{"compound": "fcc Cu(111)/Cu(111) interface with 3 × 10¹⁴ N atoms/cm² between the two sides", "system": "lower layer first, close-packed directions parallel, aligned electrodes", "method": "r2SCAN", "remark": "an idealized interface", "mean Bader charge of the interlayer's N atoms [e]": -1.25, "shortest N–Cu interatomic distance [Å]": 1.92}
{"compound": "the MnP-type NiSi(010) / 3.5 N atoms per nm² / MnP-type NiSi(010) junction", "system": "listed from the bottom up, close-packed rows parallel", "method": "r2SCAN", "remark": "an idealized interface", "mean Bader charge of the interlayer's N atoms [e]": -2.21, "shortest N–Si interatomic distance [Å]": 1.76, "shortest N–Ni interatomic distance [Å]": 1.87}
{"compound": "pair of C11b MoSi2(110) leads with 2.8 × 10¹⁴ atoms cm⁻² of N between them", "system": "stack order bottom → top, close-packed rows ∥", "method": "r2SCAN", "remark": "an idealized interface", "mean Bader charge of the interlayer's N atoms [e]": -2.28, "shortest N–Si interatomic distance [Å]": 1.80, "shortest N–Mo interatomic distance [Å]": 2.04}
{"compound": "two hcp ruthenium(0001) electrodes joined by 12.3 nitrogen atoms per square nanometre", "system": "stack order bottom → top, close-packed rows ∥", "method": "r2SCAN", "remark": "an idealized interface", "mean Bader charge of the interlayer's N atoms [e]": -1.01, "shortest N–Ru interatomic distance [Å]": 1.97}
{"compound": "fcc Cu(111) / melt-quenched W2N (≈ 10 Å) / fcc Cu(111) trilayer", "system": "the lowest in energy of 3 small samples, listed from the bottom up, close-packed rows parallel, the two leads twinned", "method": "r2SCAN", "remark": "a learned potential made the glass", "mean Bader charge of the interlayer's N atoms [e]": -1.53, "mean Bader charge of the interlayer's W atoms [e]": 0.81}
{"compound": "the C11b WSi2(110) / 7.1 N atoms per nm² / C11b WSi2(110) junction", "system": "listed from the bottom up, close-packed rows parallel", "method": "r2SCAN", "remark": "an idealized interface; a lower structure may exist", "mean Bader charge of the interlayer's N atoms [e]": -2.25, "shortest N–Si interatomic distance [Å]": 1.71, "shortest N–W interatomic distance [Å]": 2.09}